DFT results

Q: What does DFT-PBEsol give for CdBeSi$_2$As$_4$ (space group I$\bar{4}$)?
A: The calculated band gap is 1.0 eV.

Q: What does GFN1-xTB (tight binding) give for W$_3$Se$_5$Te (space group Cm) (remark: doubtful: it relaxed to a cell whose proportions differ from the given one's by over 8%)?
A: The calculated band gap is 1.0 eV.

Q: What does r²SCAN+rVV10 give for Ti4NiAg (space group P4/mmm) (-1% biaxial strain in the (110) plane)?
A: The calculated band gap is 0.0 eV.

Q: What does DFT-HSE06 give for InRh$_2$Mn (space group P4/mmm) (biaxially strained by -2% in the (001) plane)?
A: The calculated band gap is 0.0 eV.

Q: What does AK13 give for C8H5NiS5 (space group P21) (at 3 GPa)?
A: The calculated band gap is 0.3 eV.

Task: estimate the DFT-HSE06 result for VSi$_4$ (space group Im$\bar{3}$m).
Answer: calculated band gap 0.0 eV

Q: What does DFT-PBEsol give for Pb$_2$SrSb$_2$ (space group R$\bar{3}$m)?
A: The calculated band gap is 0.0 eV.

Q: What does optB88-vdW give for AuAg$_2$Sb$_4$ (space group C2/m)?
A: The calculated band gap is 0.0 eV.

Q: What does r²SCAN+D3(BJ) give for Sb$_5$Te$_2$ (space group I4/mmm)?
A: The calculated band gap is 0.0 eV.

Task: estimate the DFT-r2SCAN result for Fe$_3$VTa$_2$ (space group P6$_3$/mmc) (remark: doubtful).
Answer: calculated band gap 0.0 eV

Q: What does DFT-HSE06 give for CrZr$_5$N$_6$ (space group C2/m) (remark: not the ground state)?
A: The calculated band gap is 0.0 eV.

Task: estimate the MN12-SX result for Nb$_6$Mg$_3$O$_{11}$ (space group P$\bar{3}$m1).
Answer: calculated band gap 1.3 eV

Task: estimate the DFT-HSE06 result for Al$_3$N$_2$Sb (space group Immm).
Answer: calculated band gap 0.0 eV

Q: What does DFT-r2SCAN give for Mo$_3$Ti$_4$ (space group C2/m) (+3% (100) biaxial strain, out-of-plane dimension fixed)?
A: The calculated band gap is 0.0 eV.

Task: estimate the DFT-HSE06 result for Ir$_3$Sc$_4$ (space group R$\bar{3}$m) (-0.5% [11$\bar{2}$0] uniaxial strain).
Answer: calculated band gap 0.0 eV

Q: What does TASK give for Al$_3$InSbAs$_3$ (space group P3m1) (fixed GaAl$_3$SbAs$_3$ cell)?
A: The calculated band gap is 1.6 eV.

Q: What does r²SCAN+D3(BJ) give for VNb$_2$S$_4$Te$_2$ (space group P3m1)?
A: The calculated band gap is 0.0 eV.

Q: What does RS-DDH give for Ga4BP5 (space group R3m)?
A: The calculated band gap is 1.3 eV.

Task: estimate the DFT-PBEsol result for Cu₈RuCoPt₄ (space group P2/m).
Answer: calculated band gap 0.0 eV

Task: estimate the rev-vdW-DF2 result for GeSn$_3$ (space group Pmmn).
Answer: calculated band gap 0.0 eV

Q: What does DFT-HSE06 give for BaSrAg₂Au₂Sn₂Se₈ (space group P2) (under biaxial strain of +2% in the (001) plane, other dimensions fixed)?
A: The calculated band gap is 1.3 eV.

Task: estimate the DD-RSH-CAM result for C$_{14}$H$_8$S$_6$ (space group P2$_1$/c) (at p = 3 GPa).
Answer: calculated band gap 2.0 eV

Q: What does DFT-HSE06 give for Al$_2$CuCoAg$_2$Ti$_2$ (space group P$\bar{4}$m2)?
A: The calculated band gap is 0.0 eV.

Task: estimate the DFT-HSE06 result for CdMgSeTe (space group R3m) (biaxially strained by +1% in the (10$\bar{1}$0) plane).
Answer: calculated band gap 1.7 eV